Calculated properties

Q: What does PBE give for YAu4Ag (F-43m)?
A: The density of states within about 0.4 eV of the Fermi level is 0.479 states/eV per atom.

Task: estimate the r2SCAN result for the strontium gold silicide SrAuSi3 (No. 107).
Answer: density of states within about 0.4 eV of the Fermi level 0.261 states/eV per atom

Q: What does AM05 give for a neutral C vacancy (next to 3 Nb and 3 W) in TaNbW2C4 (P3m1) (32-atom cell)?
A: The density of states within about 0.4 eV of the Fermi level is 0.347 states/eV per atom.

Task: estimate the r2SCAN+D3(BJ) result for the potassium silver bismuth antimonide K2AgBiSb2 (No. 115).
Answer: density of states within about 0.4 eV of the Fermi level 0.118 states/eV per atom

Q: What does PBEsol give for gallium at the silicon position (12-fold site) in TaTi5C4Si2 (No. 156) (16.7% Ga)?
A: The density of states within about 0.4 eV of the Fermi level is 0.301 states/eV per atom.

Task: estimate the r2SCAN result for tungsten at the titanium position (6-fold site) in TaTi2C2Si (No. 187) (25% W).
Answer: density of states within about 0.4 eV of the Fermi level 0.377 states/eV per atom

Q: What does optB88-vdW give for a neutral titanium vacancy in intermetallic TiWAl6 (No. 65) (32-atom cell)?
A: The density of states within about 0.4 eV of the Fermi level is 0.312 states/eV per atom.

Task: estimate the PBE result for intermetallic Ni3Au2Ag3Sn4 (No. 10).
Answer: density of states within about 0.4 eV of the Fermi level 0.403 states/eV per atom

Q: What does TPSS give for gold at the magnesium position (site 1 of 2) in intermetallic Li3Mg3Ag2 (No. 38) (16.7% Au)?
A: The density of states within about 0.4 eV of the Fermi level is 0.363 states/eV per atom.

Task: estimate the PBEsol result for the titanium tantalum niobium carbide Ti3Ta2Nb3C4 (No. 156) (remark: doubtful: the average over energy may be far from the value at the Fermi level itself, and can even change the other way).
Answer: density of states within about 0.4 eV of the Fermi level 0.700 states/eV per atom

Q: What does rev-vdW-DF2 give for Bi substituting for W in NbW2MoSe8 (P-6m2) (25% Bi)?
A: The density of states within about 0.4 eV of the Fermi level is 0.325 states/eV per atom.

Task: estimate the LDA result for a neutral C vacancy (site 6 of 8) in TiMo2SiC4 (P3m1) (48-atom cell).
Answer: density of states within about 0.4 eV of the Fermi level 0.498 states/eV per atom

Q: What does PBE give for germanium at the silicon position in MoSiAs (No. 129) (1 in 8)?
A: The density of states within about 0.4 eV of the Fermi level is 0.538 states/eV per atom.

Task: estimate the PBE+D3(BJ) result for InGaAlAsSb2 (No. 21).
Answer: density of states within about 0.4 eV of the Fermi level 0.384 states/eV per atom

Task: estimate the PBEsol result for a neutral niobium-on-titanium antisite defect in hafnium titanium niobium nitride HfTiNbN3 (No. 44) (30-atom cell).
Answer: density of states within about 0.4 eV of the Fermi level 0.360 states/eV per atom

Task: estimate the PBE result for InAl4 (I4/mmm) (remark: doubtful: the k-mesh, or the interpolation on it, may be too coarse).
Answer: density of states within about 0.4 eV of the Fermi level 0.442 states/eV per atom